Computed values

compound	space group	system	functional	remark	result
GaIn3Te4	-	two-dimensional crystal, ε = +1.5% along the shortest lattice translation, zero transverse strain	PET-OMAD-S (machine-learned potential)	-	E_strained − E_unstrained 1.168 meV per atom; σ2D (uniaxial, tensile positive) 0.629 N/m
trigonal HfMo2N4V	P3m1, No. 156	biaxial ε∥ = +1%, (0001) plane	DFT (PBEsol)	-	E_strained − E_unstrained 3.636 meV per atom; average of the two in-plane principal stresses (tension taken as positive) 5.884 GPa
K2TlPO4	Imm2	-1.5% biaxial strain in the (001) plane	MACE-MPA-0 (machine-learned potential)	-	E_strained − E_unstrained 1.900 meV per atom; average of the two in-plane principal stresses (tension taken as positive) -1.150 GPa
rhombohedral As4In7PSb2	R3m, No. 160	+4.5% (10-10) biaxial strain, out-of-plane dimension fixed	DFT (r2SCAN)	-	E_strained − E_unstrained 42.93 meV per atom; average of the two in-plane principal stresses (tension taken as positive) 4.629 GPa
orthorhombic AlAs3Ga4P2	Imm2, No. 44	biaxial ε∥ = -2.4%, (010) plane	PET-MAD-S 1.6 (machine-learned potential)	-	E_strained − E_unstrained 12.35 meV per atom; average of the two in-plane principal stresses (tension taken as positive) -3.911 GPa
tetragonal Al5Ir3Pt2	P4/mmm, No. 123	biaxial ε∥ = +2%, (001) plane	DFT (LDA)	doubtful	E_strained − E_unstrained 6.257 meV per atom
hexagonal Ge3V5	P63/mcm, No. 193	biaxial ε∥ = +3%, (0001) plane	CHGNet 0.3.0 (machine-learned potential)	-	E_strained − E_unstrained 13.13 meV per atom; average of the two in-plane principal stresses (tension taken as positive) 4.958 GPa
orthorhombic Lu2SSe2	Immm, No. 71	uniaxial strain ε = +2% along [001]	SevenNet-0 (machine-learned potential)	-	E_strained − E_unstrained 1.306 meV per atom; σ (uniaxial, tension positive) 0.777 GPa
monoclinic AgAlCdTe3	Cm, No. 8	biaxial ε∥ = +1.6%, (001) plane	DFT (PBEsol)	-	E_strained − E_unstrained 2.742 meV per atom; average of the two in-plane principal stresses (tension taken as positive) 0.899 GPa
monoclinic F3In2	C2/m, No. 12	biaxial ε∥ = -0.75%, (001) plane	DFT (PBEsol)	-	E_strained − E_unstrained 0.662 meV per atom; average of the two in-plane principal stresses (tension taken as positive) -0.485 GPa
monoclinic S5Se5Sn3Ti2	Cm, No. 8	biaxial ε∥ = +4.5%, (001) plane	rev-vdW-DF2	-	E_strained − E_unstrained 32.49 meV per atom; average of the two in-plane principal stresses (tension taken as positive) 4.678 GPa
chalcopyrite cadmium tin diarsenide	-	biaxial ε∥ = +1.5%, (001) plane	AM05	-	E_strained − E_unstrained 2.220 meV per atom; average of the two in-plane principal stresses (tension taken as positive) 0.985 GPa
monoclinic Ga3In3P2Sb4	Cm, No. 8	biaxial ε∥ = +3%, (001) plane	PET-OMat-S (machine-learned potential)	-	E_strained − E_unstrained 15.40 meV per atom; average of the two in-plane principal stresses (tension taken as positive) 2.667 GPa
rhombohedral Ga3In2P4Sb	R3m, No. 160	uniaxial strain ε = -3% along [11-20]	BEEF-vdW	-	E_strained − E_unstrained 6.164 meV per atom; σ (uniaxial, tension positive) -2.753 GPa
rhombohedral AlAsIn4P4	R3m, No. 160	biaxial ε∥ = +1%, (11-20) plane	PET-OMAD-S+D3(BJ) (machine-learned potential)	-	E_strained − E_unstrained 2.024 meV per atom; average of the two in-plane principal stresses (tension taken as positive) 1.305 GPa
YGe2	I41/amd	-2% biaxial strain in the (001) plane	PET-OMat-S (machine-learned potential)	-	E_strained − E_unstrained 8.041 meV per atom; average of the two in-plane principal stresses (tension taken as positive) -3.083 GPa
moganite (silicon(IV) oxide)	-	biaxial ε∥ = -1.6%, (010) plane	DFT (r2SCAN)	-	E_strained − E_unstrained 2.524 meV per atom; average of the two in-plane principal stresses (tension taken as positive) -1.583 GPa
rhombohedral Cd5Se3Te4Zn2	R3m, No. 160	shear strain of +1.12% between the [1-100] and [11-20] directions	Stillinger-Weber (force field)	-	E_strained − E_unstrained 0.290 meV per atom; τ_shear 0.280 GPa
hexagonal chromium disilicide	-	uniaxial strain ε = -2% along [11-20]	SCAN+rVV10	-	E_strained − E_unstrained 6.145 meV per atom; σ (uniaxial, tension positive) -8.612 GPa
monoclinic CoNi3Sn2Y4	Cm, No. 8	biaxial ε∥ = -0.5%, (010) plane	PET-MAD-S 1.6 (machine-learned potential)	-	E_strained − E_unstrained 0.367 meV per atom; average of the two in-plane principal stresses (tension taken as positive) -0.558 GPa
cubic AsCs2F6Rb	Fm-3m, No. 225	biaxial ε∥ = +1.2%, (110) plane	DFT (PBEsol)	-	E_strained − E_unstrained 0.733 meV per atom; average of the two in-plane principal stresses (tension taken as positive) 0.466 GPa
monoclinic AsGa2P	Cm, No. 8	biaxial ε∥ = +1%, (010) plane	DFT (r2SCAN)	-	E_strained − E_unstrained 2.361 meV per atom; average of the two in-plane principal stresses (tension taken as positive) 1.740 GPa
cubic niobium-three-tin	-	+3% (001) biaxial strain, out-of-plane dimension fixed	DFT (r2SCAN)	doubtful	E_strained − E_unstrained 30.40 meV per atom
4H-carborundum	P63mc, No. 186	shear strain of +4.5% between the [1-100] and [11-20] directions	MACE-MPA-0 (machine-learned potential)	-	E_strained − E_unstrained 10.64 meV per atom; τ_shear 7.200 GPa
AlB2-type yttrium disilicide	-	shear strain of +2.25% between the [1-100] and [11-20] directions	SOGGA	doubtful: the k-mesh, or the interpolation on it, may be too coarse	E_strained − E_unstrained -0.803 meV per atom; τ_shear -0.351 GPa
orthorhombic IrV5	Cmmm, No. 65	biaxial ε∥ = +3%, (100) plane	DFT (r2SCAN)	doubtful	E_strained − E_unstrained 19.66 meV per atom
monoclinic Cu2HfSSe2	C2/m, No. 12	uniaxial strain ε = -2.4% along [010]	DFT (PBEsol)	-	E_strained − E_unstrained 3.620 meV per atom; σ (uniaxial, tension positive) -2.406 GPa
hexagonal SSeSn	P63mc, No. 186	biaxial ε∥ = +2%, (0001) plane	r²SCAN+D3(BJ)	-	E_strained − E_unstrained 8.424 meV per atom; average of the two in-plane principal stresses (tension taken as positive) 2.688 GPa
greenockite (cadmium monosulfide)	-	uniaxial strain ε = -0.5% along [1-100]	PET-OMAD-S (machine-learned potential)	-	E_strained − E_unstrained 0.093 meV per atom; σ (uniaxial, tension positive) -0.234 GPa
trigonal OTi6	P-31c, No. 163	+3.6% (10-10) biaxial strain, out-of-plane dimension fixed	SevenNet-0 (machine-learned potential)	-	E_strained − E_unstrained 32.96 meV per atom; average of the two in-plane principal stresses (tension taken as positive) 8.805 GPa
rhombohedral B2Ga5InP8	R3m, No. 160	under uniaxial strain of +1.6% in the [0001] direction, other dimensions fixed	DFT (PBEsol)	-	E_strained − E_unstrained 2.840 meV per atom; σ (uniaxial, tension positive) 3.320 GPa
triclinic C7H5NO5	P-1, No. 2	biaxial ε∥ = +1.6%, (100) plane	PET-OMat-S+D3(BJ) (machine-learned potential)	-	E_strained − E_unstrained 0.219 meV per atom; average of the two in-plane principal stresses (tension taken as positive) 0.211 GPa